At the r2SCAN+rVV10 level, tin cluster containing 2 atoms, supported on iridium(111) (energetically best arrangement flat on the substrate) shows a minimum Sn-Sn interatomic distance in the cluster of 3.41 Å, a shortest distance to a surface Ir atom of 2.68 Å, a total Bader charge of the cluster of 1.24 e, a cluster net spin magnetic moment from Hirshfeld analysis of 0.0 Bohr magnetons and a binding energy of the cluster to the surface, relative to the free cluster in the same frozen geometry (positive if bound) of 8.34 eV.
According to r2SCAN+rVV10, a 3-atom Sn cluster on monolayer MoTe2 (lowest flat-lying form) has a minimum Sn-Sn interatomic distance in the cluster of 3.00 Å, a shortest distance to a surface Te atom of 2.88 Å, a total Bader charge of the cluster of 0.17 e, a cluster net spin magnetic moment from Hirshfeld analysis of 0.0 Bohr magnetons and a binding energy of the cluster to the surface, relative to the free cluster in the same frozen geometry (positive if bound) of 1.61 eV.